{"formula": "monoclinic ordered CsCdIn₀.₅Al₀.₅Te₃", "sg": "C2", "xc": "HSE06", "magnetization M [Bohr magnetons per atom]": 0.0}
{"formula": "rhombohedral LiMnF₃", "sg": "R3̄", "xc": "r²SCAN+U", "magnetization M [Bohr magnetons per atom]": 0.0}
{"formula": "PdTi3O7", "sg": "P21/m", "xc": "HSE06", "magnetization M [Bohr magnetons per atom]": 0.0}
{"formula": "orthorhombic SrBeI₄", "sg": "Pnma", "xc": "r²SCAN+rVV10", "magnetization M [Bohr magnetons per atom]": 0.0}